DFT results

[r2SCAN+rVV10] F-covered SiO2(0001) (α-quartz, 9.7 F/nm²), etch step (*O)SiF3 + COF2(g) → *OCOF + SiF4(g) (COF2 breaking the last Si-O back bond; once the site has reacted with 1 HF), periodic slab with a lateral area of 1.44 nm² (remark: one edge is a state of the slab's back): highest occupied level of the slab (before the step, relative to vacuum) = -9.24 eV, lowest unoccupied level of the slab (before the step, relative to vacuum) = -2.67 eV, highest occupied level of the slab (after the step, with any gaseous product gone, relative to vacuum) = -9.08 eV, lowest unoccupied level of the slab (after the step, with any gaseous product gone, relative to vacuum) = -2.73 eV
[r2SCAN+rVV10] Si(111), with one F on each top Si atom, etch step (*Si)SiF3 + H2O(g) → *SiH + SiF3(OH)(g) (H2O breaking the last Si-Si back bond; once the site has reacted with 2 F2), 1.15 nm² cell (remark: an adsorbed atom starts beneath the surface; its k-points omit Γ, so the gap may be too wide): highest occupied level of the slab (before the step, relative to vacuum) = -7.06 eV, lowest unoccupied level of the slab (before the step, relative to vacuum) = -5.55 eV
[HSE06//r2SCAN+rVV10] fluorinated monoclinic HfO2(001), with 7.6 bridging F per nm², after replacing 5.7 O per nm² by 2 F each, 1.05 nm² cell (remark: the starting surface has a lower form): highest occupied level of the slab (relative to vacuum) = -10.14 eV, lowest unoccupied level of the slab (relative to vacuum) = -4.25 eV
[r2SCAN+rVV10] Si0.5Ge0.5(100)-(2×1), with one Cl on each dimer atom, etch step (*Ge)SiCl3 + *Ge-Cl → *Ge-*Ge + SiCl4(g), where the two that stay were already bonded before the step (SiCl4 leaving, with a neighbour's Cl; once the site has reacted with 2 HCl), at the Si that starts bonded to Cl at 2.03, Cl at 2.03, Cl at 2.04 and Ge at 2.43 Å, whose 2.43 Å bond breaks, 1.22 nm² cell (remark: includes the strain of a crowded layer; its k-points omit Γ, so the gap may be too wide; one random arrangement of the alloy): highest occupied level of the slab (before the step, relative to vacuum) = -6.27 eV, lowest unoccupied level of the slab (before the step, relative to vacuum) = -4.67 eV
[r2SCAN+rVV10] a-Si3N4 with coverages of 4.3 nm⁻² for F and 4.3 nm⁻² for NH, etch step (*N)3SiF + HF(g) + HF(g) → (*N)2SiF2 + *NH + HF(g) (HF breaking the Si-N back bond, with a second HF as the proton's relay), reacting Si: initial d(Si-F) = 1.58 Å, d(Si-N) = 1.73, 1.77, 1.80 Å, 1.80 Å bond broken, 1.16 nm² supercell (remark: its edge-sharing tetrahedra may be unusually reactive; one patch of a glass that a learned potential made; one site of one small amorphous model; the surface is metastable, as it has a lower form): highest occupied level of the slab (after the step, with any gaseous product gone, relative to vacuum) = -6.29 eV, lowest unoccupied level of the slab (after the step, with any gaseous product gone, relative to vacuum) = -2.10 eV, change in the cell's outward dipole (after the step, with any gaseous product gone, from the surface before the step) = -0.02 e Å
[HSE06//r2SCAN+rVV10] germanium (100) surface, initially bare with p(2×2) buckled dimers, with 9.4 × 10¹⁴ O atoms/cm² adsorbed, lateral cell area of 1.28 nm² (remark: a rebuilt layer, which a real surface needn't reach; r2SCAN+rVV10 missed its lab check on level shifts): highest occupied level of the slab (relative to vacuum) = -5.87 eV, lowest unoccupied level of the slab (relative to vacuum) = -4.40 eV